Simulation summary

| formula | symmetry | method | result |
|---|---|---|---|
| CaSbF5 | Cc | r²SCAN | principal component of the electric field gradient at the calcium site 3.04 ×10²¹ V/m²; Ca quadrupolar asymmetry parameter η_Q 0.26; Ca NQCC (absolute value) 3.00 MHz; position of the highest-frequency peak in the calcium NQR spectrum 0.639 MHz; principal component of the electric field gradient at the antimony site -25.8 ×10²¹ V/m²; Sb quadrupolar asymmetry parameter η_Q 0.38 |
| Pb₄O₂SBr₂ | C2/m | r2SCAN+rVV10 shifted to the HSE06 gap | computed absorption onset energy minus bandgap 0.15 eV; absorption threshold for vertical transitions at α = 10 μm⁻¹ 3.24 eV; absorption coefficient at 589 nm from direct transitions 0.00 per μm; ideal solar cell efficiency for a 0.5 μm thick absorber with direct absorption only 10.8 % |
| Li2NbI6 | R-3 | r2SCAN+rVV10 shifted to the HSE06 gap | computed absorption onset energy minus bandgap 0.09 eV; absorption threshold for vertical transitions at α = 10 μm⁻¹ 1.25 eV; absorption coefficient at 589 nm from direct transitions 3.9 per μm; ideal solar cell efficiency for a 0.5 μm thick absorber with direct absorption only 27.6 % |
| ZrK₂RbF₇ | Cm | r²SCAN | formation energy from the elements -3.6 eV/atom |